Simulation summary

Compound  Space group  Case  Method  Remark  Result
WRh₃  P6₃/mmc  Pb incorporated on the W sublattice, 1/6 substitution  DFT-r2SCAN  -  density of states within about 0.4 eV of the Fermi level 0.698 states/eV per atom
Cu₄MnTe₂Se₂  C2  -  TM  -  density of states within about 0.4 eV of the Fermi level 0.474 states/eV per atom; spin polarisation near the Fermi level 37.41 %; largest spin moment on one atom 3.645 μB
Pd₃Ni₃GeSi₅  P4mm  neutral missing Pd atom (next to 1 Ge and 5 Si), 48-atom supercell  optPBE-vdW  -  density of states within about 0.4 eV of the Fermi level 0.316 states/eV per atom
ZrTaSn₂S₈  P2/m  neutral Zr-on-Sn antisite defect (site 1 of 2), 24-atom supercell  HSE06+D3(BJ)  -  density of states within about 0.4 eV of the Fermi level 0.218 states/eV per atom
Rh2NiSn  Fm-3m  Pt substituting for Ni, 1 in 8  DFT-r2SCAN  doubtful: the cells may be in different spin or electronic states, so their differences needn't come from the stated change  density of states within about 0.4 eV of the Fermi level 0.763 states/eV per atom; spin polarisation near the Fermi level -56.87 %; net spin moment of the cell 10.05 μB
Ta₃Te₂Se₄  Cm  -  HSE06+D3(BJ)  -  density of states within about 0.4 eV of the Fermi level 0.250 states/eV per atom; energy of mixing from TaTe2 and TaSe2 in the C2/m structure 11.30 meV/atom
Cu₃Sn₂Bi  P6₃/mmc  -  AM05  -  density of states within about 0.4 eV of the Fermi level 0.398 states/eV per atom
HfZr₂Ti₅N₈  R3m  C incorporated on the N sublattice (site 3 of 8), 12.5% C-doped  SCAN+rVV10  -  density of states within about 0.4 eV of the Fermi level 0.363 states/eV per atom